Simulation summary

| formula | space group | case | method | remark | near-Fermi-level density of states (DOS, window half-width ≈ 0.2 eV) [states/eV per atom] | avg. Fermi velocity v_F [10⁵ m/s] |
|---|---|---|---|---|---|---|
| SnCdS2 | P3m1 | with the lattice vectors of SnHgS2 | HSE06 | doubtful: it relaxed to a cell whose proportions differ from the given one's by over 8% | 0.211 | 3.451 |